Calculated properties

EAM (force field) predicts that monoclinic W3Mo2 [C2/m, no. 12] (+1.6% biaxial strain in the (001) plane) has a strain energy per atom of 12.85 meV atom⁻¹ and a half-trace of the in-plane stress tensor (compression negative) of 7.941 GPa.

MACE-MPA-0 (machine-learned potential) predicts that trigonal MgSnN2 [P3m1, no. 156] (+1.6% biaxial strain in the (11-20) plane) has a strain energy per atom of 4.474 meV atom⁻¹ and a half-trace of the in-plane stress tensor (compression negative) of 3.094 GPa.

MACE-MPA-0 (machine-learned potential) gives Cd3HgTe4 [Cm] (+2% biaxial strain in the (100) plane, other dimensions held) a strain energy per atom of 7.205 meV atom⁻¹ and a half-trace of the in-plane stress tensor (compression negative) of 1.520 GPa.

DFT-PBEsol gives hexagonal InGa2N3 [P63mc, no. 186] (+1% uniaxial strain along [11-20]) a strain energy per atom of 0.724 meV atom⁻¹ and a longitudinal stress in uniaxial tension (+) or compression (−) of 2.188 GPa.

DFT-PBE gives monoclinic YScIn2N4 [Cm, no. 8] (-1% biaxial strain in the (100) plane) a strain energy per atom of 3.178 meV atom⁻¹ and a half-trace of the in-plane stress tensor (compression negative) of -3.756 GPa.

DFT-PBE predicts that rhombohedral W6Mo [R-3, no. 148] (+3% biaxial strain in the (0001) plane) has a strain energy per atom of 45.65 meV atom⁻¹ and a half-trace of the in-plane stress tensor (compression negative) of 14.69 GPa.

rigid-ion Morse (force field) gives orthorhombic MgZn4O5 [Imm2, no. 44] (-1.2% uniaxial strain along [010]) a strain energy per atom of 0.529 meV atom⁻¹ and a longitudinal stress in uniaxial tension (+) or compression (−) of -1.228 GPa.

DFT (LDA) gives rhombohedral SnGeSe2 [R-3m, no. 166] (+0.75% uniaxial strain along [1-100]) a strain energy per atom of 0.321 meV atom⁻¹ and a longitudinal stress in uniaxial tension (+) or compression (−) of 0.572 GPa.

PET-OMAD-S (machine-learned potential) gives TiN (+1.5% uniaxial strain along [111]) a strain energy per atom of 2.286 meV atom⁻¹ and a longitudinal stress in uniaxial tension (+) or compression (−) of 5.225 GPa.

DFT-PBEsol gives trigonal Hg2Zn2SeSTe2 [P3m1, no. 156] (+3% uniaxial strain along [0001], other dimensions held) a strain energy per atom of 7.128 meV atom⁻¹ and a longitudinal stress in uniaxial tension (+) or compression (−) of 2.817 GPa.

GFN1-xTB (tight binding) predicts that tetragonal W7Mo [P-4m2, no. 115] (-1.5% uniaxial strain along [110]) has a strain energy per atom of 1.764 meV atom⁻¹ and a longitudinal stress in uniaxial tension (+) or compression (−) of -2.012 GPa.

PBE+SOC gives cubic Se [Pm-3m, no. 221] (+1.2% biaxial strain in the (001) plane) (remark: doubtful) a strain energy per atom of 3.635 meV atom⁻¹.